A complex of a zirconium atom occupying an aluminum lattice site and a zirconium atom occupying an aluminum lattice site in w-AlN (charge -1, spin 1/2, about Cs symmetry, nucleus: Al with 4 N at 1.80 to 1.92 Å, 3.2 Å from the atom with the most spin, mean of 2 alike) was studied in PBEsol on HSE06 geometries, where its ²⁷Al C_Q equals -4.63 MHz and its ∫(ρ↑ − ρ↓) dV over the atom's Voronoi cell equals 0.009 electrons.

A complex of a germanium atom occupying an aluminum lattice site and a calcium atom occupying an aluminum lattice site in α-Al2O3 in R-3c (charge +1, spin 1/2, about C1 symmetry, nucleus: Al with 6 O at 1.84 to 1.98 Å, 1.87 Å from the atom with the most spin) was studied in DD-PBE0 on HSE06 geometries, where its ²⁷Al C_Q equals -1.22 MHz and its ∫(ρ↑ − ρ↓) dV over the atom's Voronoi cell equals -0.005 electrons.